Formula & Symmetry & Case & Theory & Result \\
\hline
Al₂SeO₆ & Pnnm & (001) facet, half a plane of SeO₂ termination above 2 O & r2SCAN & filled surface-state position with respect to the VB maximum 1.19 eV; empty surface state depth below E_C 0.10 eV; directionally averaged tensile surface stress 0.9 N/m \\
β-Gd₂B₄O₉ & - & (010) facet, O termination above Gd & r2SCAN & filled surface-state position with respect to the VB maximum 0.40 eV; directionally averaged tensile surface stress 1.0 N/m \\